DFT results

tetragonal IrHf₂ (I4/mcm) by DFT-r2SCAN => density ρ 15.32 g/cm3, ⟨d_NN⟩ 2.776 Å, length of lattice vector a 6.439 Å, lattice parameter c 5.742 Å, average distance from the Hf site to its 15 nearest neighbors 3.247 Å